Relaxed structures from a DFT study of the reaction O-H* + GaCl3 → O-GaCl2* + HCl (first ligand exchange) on hydroxylated bixbyite In2O3(111), with 3.4 bridging OH per nm²

They can include metastable forms and reference structures, such as a clean host or a free molecule. Learned potentials proposed many of the starting structures, and made any amorphous part.

A slab (Cl2GaH11In48O78), relaxed in r2SCAN+rVV10 with the first 49 atoms held:
140
Lattice="14.3236 0 0 -7.1618 12.4046 0 0 0 25" pbc="T T F"
H 4.276 0.312 6.001
H 11.913 3.546 6
H 5.291 8.563 6
H 0.086 6.326 6.257
H -1.729 9.163 6.256
H 1.632 9.319 6.257
O 4.125 0.157 6.938
O 12.12 3.493 6.937
O 5.232 8.755 6.94
O -0.043 6.332 7.211
O 1.694 9.202 7.211
O -1.659 9.272 7.21
O 3.449 5.996 7.622
O -3.697 6.417 7.621
O 0.241 12.394 7.621
O 8.838 3.029 7.812
O 5.363 3.233 7.812
O 7.277 6.14 7.812
O 10.528 0.131 7.859
O 2.008 3.218 7.858
O 8.942 9.053 7.859
In -1.904 5.331 8.169
In 3.492 8.091 8.17
In -1.595 11.385 8.169
In 3.666 1.933 8.328
In 7.031 1.986 8.265
In 10.812 2.209 8.328
In 9.084 5.096 8.264
In 5.364 5.319 8.264
In 7 8.26 8.328
In -0.003 8.269 8.389
In 1.7 5.216 8.525
In -3.497 8.32 8.525
In 1.79 11.269 8.525
In 0.347 2.245 8.673
In -5.394 10.978 8.673
In 5.04 11.583 8.672
O 1.87 0.644 8.817
O 12.826 1.298 8.816
O 6.782 10.46 8.818
O -0.257 4.351 9.133
O 3.517 10.007 9.134
O -3.268 10.448 9.133
O 5.279 0.783 9.196
O 11.002 4.181 9.196
O 5.197 7.437 9.195
O -1.653 7.294 9.305
O 1.667 7.327 9.305
O -0.021 10.185 9.306
O 7.323 2.228 10.338
O 5.449 4.94 10.327
O 8.725 5.186 10.339
O 3.474 2.353 10.521
O 7.45 8.206 10.523
O 10.542 1.83 10.551
O 1.941 4.888 10.683
O -3.9 8.276 10.693
O 1.957 11.652 10.711
O 0.3 2.03 10.837
O -5.552 11.14 10.834
O 5.259 11.647 10.844
In 12.553 1.354 11.142
In 2.054 0.871 11.167
In 5.386 1.312 11.186
In 10.5 4.032 11.212
In 5.566 7.078 11.213
In 6.893 10.18 11.171
In 0.004 4.148 11.306
In -3.579 10.335 11.313
In 3.578 10.332 11.319
In 7.158 4.119 11.365
In 0.265 10.481 11.44
In 8.765 1.183 11.531
In 3.812 4.23 11.464
In 1.782 6.93 11.453
In 8.905 6.977 11.465
In -2.061 7.388 11.459
O -0.291 6.259 11.768
O 1.864 9.037 11.778
O -1.592 9.54 11.79
O -1.923 3.395 11.928
O 5.191 9.047 11.961
O -3.263 12.39 11.951
O 6.854 0.055 12.084
O 10.84 5.914 12.13
O 3.759 6.429 12.12
O 5.594 3.041 12.385
O 8.883 3.252 12.389
O 6.999 6.018 12.371
O 1.637 0.981 13.297
O 12.688 0.96 13.264
O 7.242 10.463 13.273
O 0.279 3.968 13.474
O 3.306 4.083 13.463
O 9.038 7.469 13.463
O -3.881 10.188 13.473
O 3.563 10.682 13.49
O 9.048 0.731 13.652
O 1.484 7 13.793
O -1.859 7.621 13.786
In 2.097 9.093 13.947
O 0.365 10.266 13.907
In -0.339 6.043 13.956
In -1.792 9.675 13.972
In -1.656 3.081 14.097
In 5.383 9.44 14.148
In -3.74 12.341 14.113
In 7.106 0.081 14.204
In 7.171 12.375 14.22
In 3.493 6.073 14.33
In 10.656 6.339 14.332
In 10.967 0.212 14.361
In 7.277 6.289 14.45
In 1.873 2.938 14.483
In 8.934 2.962 14.474
In 5.181 3.198 14.453
In 8.756 9.286 14.46
O 3.785 8.154 14.733
O -1.992 5.073 14.778
O -1.86 11.61 14.785
O 7.001 2.134 14.887
O 10.888 2.319 14.924
O 8.945 5.043 14.886
O 5.457 5.25 14.88
O 3.656 1.842 15.031
O 6.929 8.286 15.022
O 5.58 11.36 15.308
O 0.008 1.952 15.36
O -5.464 11.406 15.394
O 2.174 4.808 15.681
O -4.073 8.135 15.675
H -0.164 1.838 16.309
H -5.464 11.54 16.349
O 3.338 12.259 16.508
H 2.273 4.834 16.637
H -4.161 8.029 16.627
H 10.357 0.725 16.9
Ga 4.976 11.477 17.041
Cl 4.676 9.591 17.987
Cl 13.353 0.528 18.127
